DFT results

formula & symmetry & case & functional & result \\
\hline
tetragonal CsCo₂Se₂ & I4/mmm & Te_Se, sublattice concentration 1/10 & PBEsol & cell parameter a 3.856 angstrom; cell parameter along the c axis 14.34 angstrom; average distance from the dopant site to its 4 nearest neighbors 2.467 angstrom; ΔV_atom/V_atom 1.915 % \\
HfPd6Al & P4/mmm & - & r²SCAN & cell parameter a 3.946 angstrom; cell parameter along the c axis 7.786 angstrom \\